Simulation summary

Calculations on Ag substituting for Zn in Mg2ZnO3 (P-3m1) (1 in 4) with HSE06@PBE yield a computed widest gap near the Fermi level of 1.627 eV, a computed gap between filled and empty levels of 1.399 eV, a net spin moment of the cell of 1 μB and a largest spin moment on one atom of 0.439 μB.